{"formula": "amorphous InGaZnO4 of low density (4.75 g/cm³)", "case": "O atom (bonded to 1 In, 1 Ga and 1 Zn at 1.79 to 2.21 Å), defect-free, quenched sample 6", "xc": "HSE06 on r2SCAN geometries", "remark": "such values missed their lab check; a learned potential made the glass", "nuclear quadrupole coupling constant C_Q of ¹⁷O [MHz]": 4.79}
{"formula": "amorphous 1:3:2 indium-gallium-zinc oxide", "case": "O atom (bonded to 1 In, 1 Ga and 1 Zn; 3.20 Å from the defect) at interstitial H (charge -1; as a hydroxyl; nearest metals Ga at 2.4 Å, Ga at 2.5 Å, Zn at 2.6 Å, Zn at 2.7 Å and In at 2.8 Å)", "xc": "LAK on r2SCAN geometries", "remark": "such values missed their lab check; a learned potential made the glass; metals trap two of the electrons, and in HSE06 such forms are almost never as stable as charge +1", "nuclear quadrupole coupling constant C_Q of ¹⁷O [MHz]": 2.98}
{"formula": "amorphous 2:1:2 indium-gallium-zinc oxide", "case": "O atom (bonded to 2 In and 1 Zn; 3.93 Å from the defect) at interstitial H (charge -1; as a hydroxyl; nearest metals Zn at 2.4 Å, In at 2.5 Å, Zn at 2.7 Å, Zn at 2.7 Å and In at 2.9 Å)", "xc": "r2SCAN", "remark": "such values missed their lab check; a learned potential made the glass; metals trap two of the electrons, and in HSE06 such forms are almost never as stable as charge +1; includes a lasting rearrangement of the glass", "nuclear quadrupole coupling constant C_Q of ¹⁷O [MHz]": 6.31, "electric field gradient asymmetry parameter": 0.43}
{"formula": "amorphous 10:1:1 indium-gallium-zinc oxide", "case": "O atom (bonded to 3 In and 1 Zn at 2.08 to 2.21 Å), non-defective cell, melt-quench realization 2", "xc": "HSE06 on r2SCAN geometries", "remark": "such values missed their lab check; a learned potential made the glass", "nuclear quadrupole coupling constant C_Q of ¹⁷O [MHz]": 2.88}
{"formula": "amorphous 2:2:1 indium-gallium-zinc oxide", "case": "O atom (bonded to 2 Ga and 1 Zn at 1.82 to 1.97 Å), non-defective cell, melt-quench realization 6", "xc": "LAK on r2SCAN geometries", "remark": "such values missed their lab check; a learned potential made the glass", "nuclear quadrupole coupling constant C_Q of ¹⁷O [MHz]": 4.58}
{"formula": "amorphous In-Ga oxide (In:Ga = 3:1)", "case": "O atom (bonded to 3 In; to 4 In without the defect; 3.12 Å from the defect) at interstitial H (charge -1; as H on metal; nearest metals In at 1.7 Å, Ga at 2.3 Å, In at 3.0 Å, Ga at 3.2 Å and Ga at 3.2 Å)", "xc": "r2SCAN", "remark": "such values missed their lab check; a learned potential made the glass; the structure isn't a minimum in HSE06; usually not the lowest form at this charge; includes a lasting rearrangement of the glass", "nuclear quadrupole coupling constant C_Q of ¹⁷O [MHz]": 3.00, "electric field gradient asymmetry parameter": 0.26}
{"formula": "amorphous In-Ga-Zn oxide (In:Ga:Zn = 3:1:2)", "case": "O atom (bonded to 3 In and 1 Zn; 3.46 Å from the defect) at an O vacancy holding one H (charge +1; as H on metal; the missing O was bonded to 1 In, 1 Ga and 2 Zn; nearest metals Zn at 2.0 Å, Zn at 2.0 Å, In at 2.5 Å, Ga at 2.9 Å and Ga at 3.2 Å)", "xc": "LAK on r2SCAN geometries", "remark": "such values missed their lab check; a learned potential made the glass", "nuclear quadrupole coupling constant C_Q of ¹⁷O [MHz]": -2.14}
{"formula": "amorphous 2:1:3 indium-gallium-zinc oxide", "case": "O atom (bonded to 4 Zn; to 1 In and 3 Zn without the defect; 3.98 Å from the defect) at an O vacancy holding one H (charge +1; as H on metal; the missing O was bonded to 1 In and 2 Zn; nearest metals Zn at 2.0 Å, Zn at 2.2 Å, In at 2.5 Å, Zn at 3.0 Å and In at 3.1 Å)", "xc": "LAK on r2SCAN geometries", "remark": "such values missed their lab check; a learned potential made the glass", "nuclear quadrupole coupling constant C_Q of ¹⁷O [MHz]": 3.40}
{"formula": "amorphous InGaO_x (In/Ga = 2/1)", "case": "O atom (bonded to 2 In and 2 Ga; 3.66 Å from the defect) at an O vacancy holding one H (charge +1; as H on metal; the missing O was bonded to 3 In and 1 Ga; nearest metals In at 2.1 Å, Ga at 2.1 Å, In at 2.4 Å, In at 2.6 Å and In at 3.3 Å)", "xc": "r2SCAN", "remark": "such values missed their lab check; a learned potential made the glass", "nuclear quadrupole coupling constant C_Q of ¹⁷O [MHz]": -1.97, "electric field gradient asymmetry parameter": 0.84}
{"formula": "amorphous 2:3:1 indium-gallium-zinc oxide", "case": "O atom (bonded to 1 In, 1 Ga and 1 Zn at 1.80 to 2.10 Å), non-defective cell, melt-quench realization 1", "xc": "r2SCAN", "remark": "such values missed their lab check; a learned potential made the glass", "nuclear quadrupole coupling constant C_Q of ¹⁷O [MHz]": 5.14, "electric field gradient asymmetry parameter": 0.68}
{"formula": "amorphous InZnO_x (In/Zn = 2/1)", "case": "O atom (bonded to 3 In and 1 Zn; 3.36 Å from the defect) at an O vacancy (charge +2; the missing O was bonded to 3 In and 1 Zn; nearest metals Zn at 1.9 Å, In at 2.1 Å, In at 2.4 Å, In at 2.9 Å and In at 3.3 Å)", "xc": "HSE06 on r2SCAN geometries", "remark": "such values missed their lab check; a learned potential made the glass; includes a lasting rearrangement of the glass", "nuclear quadrupole coupling constant C_Q of ¹⁷O [MHz]": 2.52}
{"formula": "amorphous In-Zn oxide (In:Zn = 1:5)", "case": "O atom (bonded to 4 Zn; 2.79 Å from the defect) at an O vacancy holding one H (charge -1; as H on metal; the missing O was bonded to 4 Zn; nearest metals Zn at 1.8 Å, Zn at 1.9 Å, Zn at 2.2 Å, Zn at 2.8 Å and Zn at 3.4 Å)", "xc": "LAK on r2SCAN geometries", "remark": "such values missed their lab check; a learned potential made the glass; it may ionize in a larger cell; metals trap two of the electrons, and in HSE06 such forms are almost never as stable as charge +1", "nuclear quadrupole coupling constant C_Q of ¹⁷O [MHz]": -1.71}
{"formula": "amorphous 4:2:3 indium-gallium-zinc oxide", "case": "O atom (bonded to 2 In and 1 Zn at 1.94 to 2.06 Å), non-defective cell, melt-quench realization 5", "xc": "r2SCAN", "remark": "such values missed their lab check; a learned potential made the glass; the sign means little, as η is near 1", "nuclear quadrupole coupling constant C_Q of ¹⁷O [MHz]": -5.43, "electric field gradient asymmetry parameter": 0.92}
{"formula": "amorphous 5:1:6 indium-gallium-zinc oxide", "case": "O atom (bonded to 2 In and 1 Zn at 1.94 to 2.08 Å), non-defective cell, melt-quench realization 3", "xc": "HSE06 on r2SCAN geometries", "remark": "such values missed their lab check; a learned potential made the glass; the sign means little, as η is near 1", "nuclear quadrupole coupling constant C_Q of ¹⁷O [MHz]": 4.44}
{"formula": "amorphous InGaO_x (In/Ga = 1/5)", "case": "O atom (bonded to 1 In and 2 Ga at 1.92 to 2.08 Å), non-defective cell, melt-quench realization 2", "xc": "r2SCAN with semicore states", "remark": "such values missed their lab check; a learned potential made the glass", "nuclear quadrupole coupling constant C_Q of ¹⁷O [MHz]": 6.03}
{"formula": "amorphous 4:1:1 indium-gallium-zinc oxide", "case": "O atom (bonded to 3 In and 1 Zn; to 2 In and 1 Zn without the defect; 3.86 Å from the defect) at an O vacancy holding one H (charge +1; as H on metal; the missing O was bonded to 3 In and 1 Zn; nearest metals Zn at 1.9 Å, In at 2.1 Å, In at 2.2 Å, In at 2.4 Å and In at 3.6 Å)", "xc": "r2SCAN", "remark": "such values missed their lab check; a learned potential made the glass", "nuclear quadrupole coupling constant C_Q of ¹⁷O [MHz]": -1.76, "electric field gradient asymmetry parameter": 0.47}